Simulation summary

According to DFT-r2SCAN, NbMoN2 (niobium molybdenum nitride) (space group R-3m) (at 3 GPa) has a density of states within about 0.2 eV of the Fermi energy of 0.661 states/eV per atom and a mean carrier speed at the Fermi energy of 5.342 10⁵ m/s. According to PBEsol+SOC, intermetallic Pd8Mn (space group I4/mmm) has a total magnetic moment per atom of 0.59 μ_B/atom. At the PET-MAD-S 1.6 (machine-learned potential) level, AgTiPt6 (space group P4/mmm) shows an atomic volume of 15.4 Å³ per atom. At the HSEsol level, Pt2NiPdGe2 (space group P-4m2) shows a density of states within about 0.2 eV of the Fermi energy of 0.100 states/eV per atom. According to r2SCAN+SOC, Hg2Sn2Se3Te (space group Amm2) has a density of states within about 0.2 eV of the Fermi energy of 0.341 states/eV per atom. At the DFT-PBEsol level, Ba2MnZn2As2O2 (space group I4/mmm) (ferromagnetic) shows a total magnetic moment per atom of 0.52 μ_B/atom. According to DFT-r2SCAN, intermetallic RuRh4Ni5 (space group P3m1) (biaxially strained by +2.25% in the (0001) plane) (remark: doubtful) has a density of states within about 0.2 eV of the Fermi energy of 1.360 states/eV per atom. At the DFT-HSE06 level, CaCd2S3 (space group C2/m) (remark: doubtful) shows an effective mass of electrons of 0.41 m0.